At the DFT (PBEsol) level, wurtzite-structure ZnO with 12.5% cation-site occupancy by yttrium and 6.25% charge-compensating metal-site vacancies (σ = 0, single SQS configuration, Zn₃₉Y₆O₄₈) (remark: not checked against measurements) shows a static k value perpendicular to the c-axis at fixed strain of 12.35 and a static dielectric constant along c at fixed strain of 11.91.
At the r²SCAN+rVV10 on rev-vdW-DF2 geometries level, an ordered monolayer of the aminosilane C12H29NSi (O-H* + R-SiMe2(NMe2) → O-SiMe2R* + HNMe2, R = octyl) on Si(111), with one OH on each top Si atom (remark: this kind of calculation missed its lab check; at one density or more, includes a rearrangement of the surface) shows an energetically most favorable coverage on a per-molecule basis (out of 2.23, 2.61 and 3.13) of 2.61 molecules/nm².
At the TASK on r²SCAN geometries level, GaN (P63mc) with Y on 1.39% of the Ga sites (6.1×10²⁰ cm⁻³) (periodic array of neutral dopants, at the undoped r2SCAN lattice, no spin-orbit coupling) (remark: not checked against measurements) shows an impurity potential seen by electrons 0.65 eV from EC at a crystal momentum transfer of 0.40 Å⁻¹ (rms matrix element × V_cell) of 28 eV Å³.
At the transition-state theory on RPBE with r²SCAN+rVV10's prefactor level, a single Mn adatom on Cu(110) under 1.5% of biaxial compression (remark: not checked against measurements; the prefactor is assumed, and may be tenfold off) shows an exchange frequency per pathway with a surface atom at 25 °C of 4.9e+09 s⁻¹, an exchange frequency per pathway with a surface atom at 100 °C of 1.6e+10 s⁻¹ and an exchange frequency per pathway with a surface atom at 250 °C of 6.4e+10 s⁻¹.
At the r²SCAN+rVV10 level, the reaction Hf(NMe2)4 → Hf(NMe2)3* + NMe2* (dissociative adsorption) on molybdenum (110) surface with half a monolayer of oxygen adsorbed in three-fold hollows in a (2×1) pattern (1.12 nm² supercell) (remark: not checked against measurements) shows an energy change on going from the separated reactants to the product of -3.51 eV and a reaction energy relative to the separated reactants, product at the best site found of -3.79 eV.
At the r²SCAN on HSE06 geometries level, the Sr–N complex (Sr_Hf–N_O) in baddeleyite-type hafnium oxide (charge +2, spin 1/2, on the O site with 3 Hf at a mean 2.08 Å, about C1 symmetry, nucleus: Hf with 7 O at 2.03 to 2.36 Å, 3.24 Å from the atom with the most spin) (remark: the isotropic part lacks core polarization) shows an isotropic hyperfine coupling constant of ¹⁷⁷Hf of 18.4 MHz and a dipolar ¹⁷⁷Hf hyperfine coupling constant T (A∥ = a_iso + 2T) of 1.84 MHz.
According to r2SCAN meta-GGA, an O atom (of a hydroxyl; neighbours In at 2.20 Å (which has 5 O), In at 2.22 Å (5 O), In at 2.40 Å (6 O); H at 1.003 Å; 1.0 Å from the defect) at interstitial H (charge +1; as a hydroxyl; nearest metals In at 2.6 Å, Ga at 2.7 Å, In at 2.7 Å, In at 2.8 Å and In at 2.8 Å) in amorphous In-Ga-Zn oxide (In:Ga:Zn = 3:1:1) (remark: such values missed their lab check; a learned potential made the glass; the sign means little, as η is near 1) has a C_Q(¹⁷O) of -3.30 MHz and a ηQ of 0.99.
According to HSE06 on r²SCAN geometries, a Zn atom (bonded to 4 O at 1.90 to 2.15 Å) in amorphous InZnO_x (In/Zn = 1/2) (sample 5, generated by quenching, no defect introduced) (remark: such values missed their lab check; a learned potential made the glass) has a ⁶⁷Zn NMR quadrupolar coupling parameter C_Q of 29.9 MHz.
At the r²SCAN+rVV10 level, adsorbed B₂H₆ on clean GaAs(110) (associative (non-dissociative) adsorption at 0.74 nm⁻²) shows a shortest bond from adsorbate H to surface Ga of 2.11 angstrom and a largest Δd(B-H) on adsorption of 0.021 angstrom.
According to r2SCAN meta-GGA, amorphous Ru₅₀Zr₅₀ with one added Hf atom (largest interstitial voids as initial sites, relaxed, arithmetic mean over sites) (remark: not checked against measurements; a learned potential made the glass; other atoms move most in some hops) has an E_sol at the TS of the minimum-barrier hop (vs. bulk Hf) of 1.05 eV.
According to DFT-LDA, Sr+Hf co-substituted rocksalt AlN (cation-site fractions: 8.33% Sr, 8.33% Hf) (σ = 0, single SQS configuration, Al₄₀Sr₄Hf₄N₄₈) (remark: the same calculation in HSE06 missed its lab check) has a calculated bandgap (counting any defect levels) of 2.26 eV.
According to BEEF-vdW on rev-vdW-DF2 geometries, an ordered monolayer of the carboxylic acid C9H18O2 (R-COOH → RCOO* + ½ H2, R = octyl) on bare (100)-oriented ZrN surface (remark: this kind of calculation missed its lab check) has an energetically most favorable coverage on a per-molecule basis (out of 3.18, 3.82 and 4.77) of 3.82 molecules/nm².